Calculated properties

## Ca2HgO3 (R-3m)
PET-OMat-S+D3(BJ) (machine-learned potential) results
elastic constant C44: 27.25 GPa
Poisson's ratio (Hill average): 0.292

## FePtNi2N (P4/mmm)
MACE-MPA-0 (machine-learned potential) results
remark: not the ground state
elastic constant C44: 86.45 GPa
highest zone-centre vibration of the computed cell: 464.7 cm⁻¹
Poisson's ratio (Hill average): 0.321
longitudinal speed of sound in a polycrystal: 5.035 km/s
transverse speed of sound in a polycrystal: 2.583 km/s
elastic Debye temperature: 387.0 K

## Y2NS (R3m)
PET-OMat-S (machine-learned potential) results
elastic constant C44: 70.73 GPa
Poisson's ratio (Hill average): 0.234
longitudinal speed of sound in a polycrystal: 6.236 km/s
transverse speed of sound in a polycrystal: 3.677 km/s
elastic Debye temperature: 462.8 K

## SrCa2F6 (P-31m)
PET-MAD-S 1.6+D3(BJ) (machine-learned potential) results
elastic constant C44: 35.60 GPa
Poisson's ratio (Hill average): 0.323
longitudinal speed of sound in a polycrystal: 5.233 km/s
transverse speed of sound in a polycrystal: 2.675 km/s
elastic Debye temperature: 349.3 K

## In3Ga3AlAs7 (R3m)
SevenNet-l3i5 (machine-learned potential) results
elastic constant C44: 23.08 GPa
Poisson's ratio (Hill average): 0.293
Vickers hardness (empirical estimate): 3.936 GPa
longitudinal speed of sound in a polycrystal: 4.222 km/s
transverse speed of sound in a polycrystal: 2.285 km/s
elastic Debye temperature: 255.4 K

## Pt6Te3Se (R3)
MACE-MPA-0 (machine-learned potential) results
elastic constant C44: 11.44 GPa
Poisson's ratio (Hill average): 0.390
longitudinal speed of sound in a polycrystal: 3.095 km/s
transverse speed of sound in a polycrystal: 1.315 km/s
elastic Debye temperature: 160.6 K

## Na2Ca2AsP (P-4m2)
GGA-PBEsol results
elastic constant C44: 21.06 GPa
Poisson's ratio (Hill average): 0.241
longitudinal speed of sound in a polycrystal: 5.289 km/s
transverse speed of sound in a polycrystal: 3.090 km/s
elastic Debye temperature: 343.8 K

## V4GaGeC2 (P-6m2)
PET-OMat-S (machine-learned potential) results
elastic constant C44: 143.8 GPa
Poisson's ratio (Hill average): 0.221
longitudinal speed of sound in a polycrystal: 7.111 km/s
transverse speed of sound in a polycrystal: 4.254 km/s
elastic Debye temperature: 613.0 K

## In4PAsBi2 (P-42m)
GGA-PBEsol results
elastic constant C44: 22.28 GPa
Poisson's ratio (Hill average): 0.321
longitudinal speed of sound in a polycrystal: 3.324 km/s
transverse speed of sound in a polycrystal: 1.705 km/s
elastic Debye temperature: 179.2 K

## SrLa2PbO6 (R-3)
SevenNet-l3i5 (machine-learned potential) results
elastic constant C44: 27.80 GPa
Poisson's ratio (Hill average): 0.276
longitudinal speed of sound in a polycrystal: 4.338 km/s
transverse speed of sound in a polycrystal: 2.412 km/s
elastic Debye temperature: 310.0 K

## GaSi2Ge (R3m)
PET-OMat-S (machine-learned potential) results
elastic constant C44: 17.16 GPa
Poisson's ratio (Hill average): 0.380
longitudinal speed of sound in a polycrystal: 4.367 km/s
transverse speed of sound in a polycrystal: 1.921 km/s
elastic Debye temperature: 243.4 K

## PdNiSn4 (P4/mmm)
PET-OMat-S (machine-learned potential) results
elastic constant C44: 7.75 GPa
Poisson's ratio (Hill average): 0.436
longitudinal speed of sound in a polycrystal: 3.309 km/s
transverse speed of sound in a polycrystal: 1.111 km/s
elastic Debye temperature: 133.8 K

## V2MoN3 (R32)
PET-MAD-S 1.6 (machine-learned potential) results
elastic constant C44: 224.1 GPa
Poisson's ratio (Hill average): 0.195
longitudinal speed of sound in a polycrystal: 8.977 km/s
transverse speed of sound in a polycrystal: 5.526 km/s
elastic Debye temperature: 871.0 K

## AgLiIn2Se4 (I-4)
PET-OMat-S (machine-learned potential) results
elastic constant C44: 19.53 GPa
Poisson's ratio (Hill average): 0.328
longitudinal speed of sound in a polycrystal: 3.329 km/s
transverse speed of sound in a polycrystal: 1.685 km/s
elastic Debye temperature: 185.1 K

## MgAl2GeO6 (R3)
SevenNet-l3i5 (machine-learned potential) results
elastic constant C44: 104.8 GPa
Poisson's ratio (Hill average): 0.255
longitudinal speed of sound in a polycrystal: 8.916 km/s
transverse speed of sound in a polycrystal: 5.111 km/s
elastic Debye temperature: 802.8 K

## RbYSeTe (R3m)
SevenNet-0 (machine-learned potential) results
elastic constant C44: 14.48 GPa
Poisson's ratio (Hill average): 0.296
longitudinal speed of sound in a polycrystal: 3.242 km/s
transverse speed of sound in a polycrystal: 1.744 km/s
elastic Debye temperature: 178.0 K

## In5PAs4 (I-4m2)
PET-OMAD-S (machine-learned potential) results
elastic constant C44: 35.46 GPa
Poisson's ratio (Hill average): 0.295
Vickers hardness (empirical estimate): 3.976 GPa
longitudinal speed of sound in a polycrystal: 4.084 km/s
transverse speed of sound in a polycrystal: 2.202 km/s
elastic Debye temperature: 242.0 K

## Ru3Rh2Ag (P3m1)
MACE-MPA-0 (machine-learned potential) results
elastic constant C44: 81.92 GPa
Poisson's ratio (Hill average): 0.289
longitudinal speed of sound in a polycrystal: 5.741 km/s
transverse speed of sound in a polycrystal: 3.125 km/s
elastic Debye temperature: 425.3 K

## Sc2InAlN4 (P3m1)
PET-OMAD-S (machine-learned potential) results
elastic constant C44: 50.69 GPa
Poisson's ratio (Hill average): 0.355
longitudinal speed of sound in a polycrystal: 6.842 km/s
transverse speed of sound in a polycrystal: 3.239 km/s
elastic Debye temperature: 455.7 K

## LuSbO4 (I41/a)
vdW-DF2 results
remark: doubtful: the cell is unstable against strain in DFT
elastic constant C44: 32.79 GPa
Poisson's ratio (Hill average): 0.348
longitudinal speed of sound in a polycrystal: 4.975 km/s
transverse speed of sound in a polycrystal: 2.403 km/s
elastic Debye temperature: 340.5 K

## ZnInGa (P4/nmm)
PET-OMAD-S (machine-learned potential) results
elastic constant C44: 14.34 GPa
Poisson's ratio (Hill average): 0.354
longitudinal speed of sound in a polycrystal: 3.264 km/s
transverse speed of sound in a polycrystal: 1.553 km/s
elastic Debye temperature: 193.8 K

## Ge4SSe2Te (R3m)
PET-MAD-S 1.6 (machine-learned potential) results
elastic constant C44: 33.79 GPa
Poisson's ratio (Hill average): 0.215
longitudinal speed of sound in a polycrystal: 3.426 km/s
transverse speed of sound in a polycrystal: 2.065 km/s
elastic Debye temperature: 235.2 K

## HfPdSi (P-6m2)
PET-OMAD-S (machine-learned potential) results
elastic constant C44: 81.82 GPa
highest zone-centre vibration of the computed cell: 355.9 cm⁻¹
Poisson's ratio (Hill average): 0.305
longitudinal speed of sound in a polycrystal: 4.856 km/s
transverse speed of sound in a polycrystal: 2.573 km/s
elastic Debye temperature: 339.2 K

## GeSi10C (P3m1)
AM05 results
elastic constant C44: 56.70 GPa
Poisson's ratio (Hill average): 0.245
Vickers hardness (empirical estimate): 8.825 GPa
longitudinal speed of sound in a polycrystal: 7.986 km/s
transverse speed of sound in a polycrystal: 4.640 km/s
elastic Debye temperature: 578.2 K

## Hf4SnPN2 (P-6m2)
MACE-MPA-0 (machine-learned potential) results
elastic constant C44: 99.75 GPa
Poisson's ratio (Hill average): 0.293
longitudinal speed of sound in a polycrystal: 4.634 km/s
transverse speed of sound in a polycrystal: 2.507 km/s
elastic Debye temperature: 332.5 K

## Mg5STe4 (I-4)
PET-MAD-S 1.6 (machine-learned potential) results
elastic constant C44: 20.89 GPa
Poisson's ratio (Hill average): 0.333
longitudinal speed of sound in a polycrystal: 4.075 km/s
transverse speed of sound in a polycrystal: 2.042 km/s
elastic Debye temperature: 216.7 K

## In2SnS (R-3m)
PET-MAD-S 1.6 (machine-learned potential) results
elastic constant C44: 18.56 GPa
Poisson's ratio (Hill average): 0.397
longitudinal speed of sound in a polycrystal: 3.044 km/s
transverse speed of sound in a polycrystal: 1.257 km/s
elastic Debye temperature: 144.2 K

## KSc2NbO6 (R3)
MACE-MPA-0 (machine-learned potential) results
elastic constant C44: 41.64 GPa
Poisson's ratio (Hill average): 0.291
longitudinal speed of sound in a polycrystal: 6.744 km/s
transverse speed of sound in a polycrystal: 3.663 km/s
elastic Debye temperature: 514.0 K

## WNiCu2 (P4mm)
MACE-MPA-0 (machine-learned potential) results
elastic constant C44: 108.8 GPa
Poisson's ratio (Hill average): 0.346
longitudinal speed of sound in a polycrystal: 4.694 km/s
transverse speed of sound in a polycrystal: 2.277 km/s
elastic Debye temperature: 325.4 K

## HfTiCSb (P-6m2)
PET-OMat-S (machine-learned potential) results
elastic constant C44: 83.52 GPa
Poisson's ratio (Hill average): 0.288
longitudinal speed of sound in a polycrystal: 4.942 km/s
transverse speed of sound in a polycrystal: 2.695 km/s
elastic Debye temperature: 352.8 K

## BaWF6 (P312)
GGA-PBEsol results
elastic constant C44: 19.31 GPa
Poisson's ratio (Hill average): 0.366
longitudinal speed of sound in a polycrystal: 2.630 km/s
transverse speed of sound in a polycrystal: 1.210 km/s
elastic Debye temperature: 151.3 K

## K2SrSnS4 (I-42m)
GGA-PBEsol results
elastic constant C44: -2.93 GPa